Simulation summary

Si hop via Si1+–Si1+–O at the (110) Si/SiO$_{2}$ interface (model A, strain ε = -0.1%, entry 61, d_Si–Si = 2.31 Å, θ_Si–O–Si = 150°) / HSE06 / E$_{f}$ (relative to the atom in c-Si) 4.45 eV / reaction energy of the hop -2.20 eV
B hopping along Si⁰-Si²⁺-O at a Si(001)/SiO2 interface, model A (entry 34: Si-Si 2.38 Å, Si-O-Si 142°) / HSE06 / E$_{f}$ (relative to the atom in c-Si) 2.67 eV / reaction energy of the hop -0.470 eV / hopping barrier 0.19 eV